Calculated properties

m-hafnium oxide, pair made of a barium-for-hafnium substitution and a zirconium-for-hafnium substitution, charge -1, spin 1/2, about C1 symmetry, nucleus: Hf with 7 O at 1.98 to 2.31 Å, 2.29 Å from the atom with the most spin; DD-PBE0 on HSE06 geometries (remark: this charge is never the stable one); Voronoi atomic spin population ρ: -0.012 electrons
transition state of the gas-phase reaction CoCp(CO)2 + SiF(OSiH3)3 → CoF(CO)2 + Si(OSiH3)3(cyclo[CHCHCHCHCH]), triplet path, step 1 of 2; second reactant: a molecular model of a fluoride; surface modeled: silica; ωB97X-D3(BJ) (remark: another of the model's groups binds in the highest saddle, which may lie too low); separation of the silicon and carbon atoms between which the reaction forms a bond: 2.04 Å; Mayer bond order (MBO) of the Si–C bond created during the reaction: 0.79
germanium vacancy (V_Ge) near the interface of SiO2 with (001)-oriented Si0.5Ge0.5 biaxially strained to match silicon, 4.9 Å into Si0.5Ge0.5 from interface no. 1, site having 2 Ge and 2 Si atoms as bonding partners; HSE06 hybrid DFT (remark: one site in one model); net spin magnetic moment in charge state +1: 1 μ_B; shortest distance between neighbouring atoms across the vacancy, Si-Ge, charge state +1: 3.07 Å; largest atomic Hirshfeld spin population, on Si, charge state +1: 0.50 μ_B
an intermediate of the gas-phase silylation Rh(acac)(cod) + SiHCl3 → Rh(SiCl3)(cod) + Hacac, singlet, whose only reacting bonds are the old Rh-O and the new Rh-Si; Hacac: acetylacetone (enol), acac: acetylacetonate, cod: 1,5-cyclooctadiene; r²SCAN-D4//ωB97X-D3(BJ) (remark: not checked against measurements); enthalpy relative to the separated reactants at 298 K: -15.4 kJ/mol
adlayer of AlCl on Al-terminated D023-ZrAl3(110), lateral cell area: 1.47 nm²; rev-vdW-DF2 (remark: not checked against measurements); integral adsorption energy per adsorbate at 9.5 nm⁻² (negative if bound): -1.88 eV
α-alumina, interstitial tantalum, global-minimum configuration found for each charge state; HSE06 hybrid DFT (remark: the supercell may bias an open shell's anisotropy; not checked against measurements); defect level E(+3/+1) − Ev, hydrostatic strain with ΔV/V₀ = -1.5%: 5.236 eV; defect level E(+3/+1) − Ev, hydrostatic strain with ΔV/V₀ = +1.5%: 5.308 eV; thermodynamic transition level ε(+3/+1) relative to the valence band maximum under -2% biaxial strain in the (001) plane: 5.214 eV; thermodynamic transition level ε(+3/+1) relative to the valence band maximum under +2% biaxial strain in the (001) plane: 5.092 eV; ε(+3/+1) − E_VBM under [100] uniaxial stress at -1% strain: 5.262 eV; ε(+3/+1) − E_VBM under [100] uniaxial stress at +1% strain: 5.239 eV
amorphous Ga-Zn oxide (Ga:Zn = 1:2), Ga atom (neighbours O at 1.83, 1.86, 1.88 and 1.89 Å; nearest metal Ga at 2.71 Å; 2.32 Å from the defect) at an O vacancy holding one H (charge 0; as H on metal; the missing O was bonded to 3 Ga; nearest metals Ga at 1.7 Å, Ga at 1.9 Å, Ga at 2.3 Å, Zn at 3.4 Å and Zn at 3.7 Å); r2SCAN meta-GGA (remark: a learned potential made the glass; it may ionize in a larger cell; this form is never the stable one in HSE06); spin-up minus spin-down s-electron count in the atomic PAW sphere: 0.006 electrons; p-orbital spin population in the atom's PAW sphere: 0.004 electrons; nd↑ − nd↓ in the atom's PAW sphere: 0.003 electrons
gas-phase dissociative electron attachment e⁻ + LaH(OEt)2 → La(OEt)2⁻ + H; r²SCAN-D4//ωB97X-D3(BJ) (remark: not checked against measurements); thermodynamic threshold energy at 0 K: 2.22 eV
indium gallium oxide (amorphous, 1 In per 1 Ga), Ga atom (bonded to 4 O; 3.97 Å from the defect) at an O vacancy (charge +2; the missing O was bonded to 2 In and 1 Ga; nearest metals In at 1.9 Å, In at 2.3 Å, Ga at 2.6 Å, Ga at 3.1 Å and In at 3.2 Å); r2SCAN meta-GGA (remark: not checked against measurements; a learned potential made the glass; without the cell's charged background, about 0.2 eV higher per unit of positive charge; with the core hole its sign may differ); initial-state Ga 1s core-level binding energy shift relative to the Ga average in the defect-free film: 0.02 eV; initial-state contribution to the Ga 1s binding energy shift, referenced to the same atom with no defect present: 0.04 eV
gaseous InH3(AsH3), name: (arsine)trihydridoindium; B2GP-PLYP-D3(BJ)//ωB97X-D3(BJ) (remark: not checked against measurements); adiabatic electron affinity (AEA) for forming the rearranged anion: 0.44 eV; vertical electron detachment energy of the rearranged anion: 2.33 eV
O-deficient, C-doped tetragonal HfO2 (P42/nmc) with 1.56% C on anion sites and 1.56% compensating vacancies on O sites, no applied stress or strain, modeled with a Hf32CO62 cell; DFT-LDA (remark: the same calculation in r2SCAN+rVV10 missed its lab check; the tetragonal cell is distorted, and is tetragonal only on average); energy above the polar orthorhombic phase (Pca2_1): 33.3 meV per formula unit
ruthenium (Ru) [#194], interstitial N paired with Mo substituting for Ru, 96-site supercell, pair separation 2.02 Å, 4 common host neighbors, N coordinated by 5 Ru; PBEsol on rescaled r²SCAN geometries (remark: not checked against measurements); E_bind (> 0 attractive, < 0 repulsive): 0.416 eV
GaF3(01-12) at its fivefold site, ligand transfer F* + B(CH3)3 → CH3* + BF(CH3)2, which hands CH3 to a top Ga atom (originally bonded to 5 F), 2.01 nm² cell; ωB97M-V//r²SCAN+rVV10 (remark: not checked against measurements); E_ads of the reactant prior to reaction (more negative = stronger binding): -0.74 eV; reaction energy ΔE = E(separated products) − E(separated reactants): -0.08 eV; ΔE from separated reactants to adsorbed products, prior to desorption: -1.20 eV; energy of the desorbed gaseous product relative to its adsorbed state: 1.11 eV
a shorted capacitor of polar (Pca21) Hf0.5Zr0.5O2 (001) between Ti-ended TiN(111) electrodes, 8 cation planes thick, ordered alloy, rock-salt TiN strained to fit the film, abrupt single-domain model, polarization counted from cubic fluorite, with 1/2 H added for each outermost cation at its top interface, polarized toward the top interface; TASK on r²SCAN+rVV10 geometries (remark: not checked against measurements); E⊥ in the film (normal to the film plane, negative if opposing P): 2.8 MV/cm
indium zinc oxide (amorphous, 1 In per 2 Zn), O atom (bonded to 2 In and 2 Zn; 3.64 Å from the defect) at interstitial H (charge -1; as a hydroxyl; nearest metals Zn at 2.2 Å, Zn at 2.2 Å, Zn at 2.6 Å, In at 2.7 Å and In at 2.9 Å); LAK on r²SCAN geometries (remark: such values missed their lab check; a learned potential made the glass; it may ionize in a larger cell; metals trap two of the electrons, and in HSE06 such forms are almost never as stable as charge +1); ¹⁷O NMR quadrupolar coupling parameter C_Q: 2.51 MHz
4H-silicon carbide, pair made of an aluminum-for-silicon substitution and a boron-for-carbon substitution, 4H polytype, charge +1, spin 1/2, on the hexagonal site of Si and the quasi-cubic site of C, about Cs symmetry, nucleus: C with 4 Si at 1.89 to 1.91 Å, 2.85 Å from the atom with the most spin, mean of 2 alike; DD-PBE0 on HSE06 geometries (remark: this charge is never the stable one; probably depends on the cell's size); ¹³C Fermi contact term a: 4.93 MHz; ¹³C anisotropic hyperfine parameter b (A∥ = a + 2b): 3.82 MHz; Voronoi atomic spin population ρ: 0.034 electrons
amorphous 2:1:3 indium-gallium-zinc oxide, O atom (of a hydroxyl; neighbours Zn at 1.93 Å (which has 5 O), In at 2.10 Å (6 O); H at 0.973 Å; 0.97 Å from the defect) at interstitial H (charge +1; as a hydroxyl; nearest metals Zn at 2.6 Å, Ga at 2.8 Å, In at 2.8 Å, In at 2.8 Å and Ga at 2.9 Å); LAK on r²SCAN geometries (remark: such values missed their lab check; a learned potential made the glass; includes a lasting rearrangement of the glass; the sign means little, as η is near 1); ¹⁷O NMR quadrupolar coupling parameter C_Q: -6.09 MHz; asymmetry ηQ of the quadrupole coupling tensor: 0.97
monoclinic zirconia [#14], pair made of a lanthanum-for-zirconium substitution and an oxygen vacancy defect, charge -2, spin 1/2, on the O site with 3 Zr at a mean 2.09 Å, about C1 symmetry, nucleus: La with 7 O at 2.26 to 3.16 Å, part of the defect, 3.57 Å from the atom with the most spin; DD-PBE0 on HSE06 geometries (remark: hardly checked against measurements for such a metal; the isotropic part lacks core polarization); isotropic hyperfine constant a_iso of ¹³⁹La: 5.43 MHz; anisotropic ¹³⁹La hyperfine coupling constant b (A∥ = a + 2b): 5.63 MHz
solid Zn4(C4H10NO)4(Me)4 (C4H10NO has SMILES CCN([O-])CC), P21/c molecular crystal with 4 formula units in the primitive unit cell; rev-vdW-DF2; minimum intermolecular Zn–C distance: 3.84 Å
gaseous HfS2, name: hafnium disulfide; binary-encounter-Bethe (BEB) theory on G0W0 levels//ωB97X-D3(BJ) (remark: not checked against measurements); total ionisation cross section σ_ion for 10 eV electrons: 0.706 Å²; total ionisation cross section σ_ion for 12 eV electrons: 2.98 Å²; total ionisation cross section σ_ion for 15 eV electrons: 6.03 Å²; total ionisation cross section σ_ion for 20 eV electrons: 9.54 Å²; total ionisation cross section σ_ion for 30 eV electrons: 13.4 Å²; total ionisation cross section σ_ion for 50 eV electrons: 15.1 Å²
amorphous Al2O3 sandwiched between TaN(001) electrodes, Al atom (bonded to 3 O at 1.75 to 1.79 Å and 1 N at 1.76 Å; 2.4 Å into the amorphous Al2O3 from the electrode's outer plane) in a stack; r²SCAN ΔSCF (remark: atoms' shifts narrowly missed their lab check; one small model of the interface; the stack has a lower, rebuilt form; the shift's zero is unsure by a few tenths of an eV; the frozen core made Al's shifts 12% off in test molecules); EB − ⟨EB⟩ for Al 2p (average taken in amorphous Al2O3, 3–5.5 Å from the metal): -1.20 eV
Ga2O3 (amorphous), O atom (neighbours Ga at 1.91 Å (which has 5 O), Ga at 1.93 Å (5 O), Ga at 1.94 Å (5 O)), defect-free, melt-quenched sample 5, broadened by 1 eV, energy scale aligned to the experimental peak of ZnO; r²SCAN with half a core hole (remark: such values missed their lab check; a learned potential made the glass); O K-edge XANES peak energy (peak 5 of 5): 546.9 eV
amorphous 2:1:2 indium-gallium-zinc oxide, O atom (bonded to 1 In, 1 Ga and 1 Zn; 2.83 Å from the defect) at an O vacancy holding one H (charge +1; as H on metal; the missing O was bonded to 1 In, 1 Ga and 1 Zn; nearest metals Ga at 1.9 Å, Zn at 2.2 Å, Zn at 2.7 Å, In at 3.0 Å and Ga at 3.7 Å); HSE06 on r²SCAN geometries (remark: such values missed their lab check; a learned potential made the glass); ¹⁷O NMR quadrupolar coupling parameter C_Q: 5.75 MHz
molybdenum disilicide (MoSi2) [#139], vacancy-mediated migration of iridium, substitutional on the Mo site, paired with V_Mo; optB86b-vdW on r²SCAN geometries (remark: not checked against measurements; an upper bound; activation energies built on it missed their lab check); migration barrier within the (001) plane: 5.80 eV; upper bound on the barrier to 3D long-range migration, Em: 8.75 eV; E_saddle,max (solute hops) − E_min (solute–vacancy pair): 4.10 eV
anatase-phase TiO2 with 1 Ti replaced by Dy and 1 O replaced by F in a cell of 16 formula units, lowest-energy configuration found, zero stress, space group Pm, axes of the ideal anatase cell with a ≤ b; PBEsol on r²SCAN+rVV10 geometries (remark: this method missed its lab check; functionals give different space groups); clamped-ion permittivity ε∞,a: 6.31; ion-clamped dielectric constant along b: 6.49; high-frequency relative permittivity parallel to the c axis: 5.94
HF2⁻-induced splitting of the Si–N bond of the water-solvated silicon nitride cluster Si(NH2)3-NH2, 6 additional explicit water molecules, 1 M etchant, associative mechanism; ωB97M-V/SMD//B3LYP-D4 (remark: this method missed its lab check; ωB97M-V's Si-N barriers are far below those from measured etch rates); effective activation Gibbs energy at 25 °C (maximum rise above the lowest preceding minimum, reactants included): 22.7 kJ/mol; base-10 logarithm of the per-bond Eyring rate in s⁻¹ at 25 °C and an etchant concentration of 1 mol L⁻¹: 8.8
interstitial H in amorphous In-W-Zn oxide (In:W:Zn = 3:1:2), mean over O sites bonded to 1 In; r2SCAN meta-GGA (remark: a learned potential made the glass; not checked against measurements); relative energy with respect to the average oxygen site, charge +1: 0.17 eV
CO* → C* + O* on CO-precovered Ir(211) (9.1 CO/nm²), lateral cell area: 1.09 nm²; RPBE//rev-vdW-DF2 (remark: not checked against measurements); ΔrE for separately adsorbed species: 2.01 eV
ScF3(100) at its fivefold site, ligand transfer F* + Sn(acac)2 → acac* + SnF(acac), which hands acac to a top Sc atom (originally bonded to 5 F), 1.62 nm² cell; rev-vdW-DF2//r²SCAN+rVV10 (remark: r2SCAN+rVV10 missed its lab check on barriers; a higher saddle may lie on the way; a lower path may exist; the saddle covers only a later part of the step; the saddle covers only part of the step); energy barrier of the back reaction from the adsorbed products: 0.33 eV
gaseous Te(NHMe)2, name: bis(methylamido)tellurium; binary-encounter-Bethe (BEB) theory on G0W0 levels//ωB97X-D3(BJ) (remark: this method missed its lab check); peak electron-impact total ionization cross section (TICS): 17.2 Å²
the gas-phase protolysis ZrCl4 + PH3 → Zr(PH2)Cl3 + HCl; PW6B95-D3(BJ)//ωB97X-D3(BJ) (remark: the same calculation in ωB97M-V missed its lab check on transition metals' reaction enthalpies); reaction enthalpy ΔHr (298 K): 140.4 kJ/mol
stibnite Sb2S3 [Pnma], Si on S's site, on the 4c site with 3 Sb neighbours at a mean 2.75 Å; HSE06 hybrid DFT (remark: a lower state may be missing; a further charge may be stable); most positive stable charge state: 4 e; minimum stable charge q_min: -2 e